With PBEsol, we obtain for Pt4AlGe3 (space group Pm) a mean distance from Ge to its 6 nearest neighbours of 2.576 Å and a mean distance from Al to its 6 nearest neighbours of 2.562 Å. With PBEsol, we obtain for Ir2SnGeTe8 (space group P-1) a mean distance from Ge to its 6 nearest neighbours of 2.839 Å.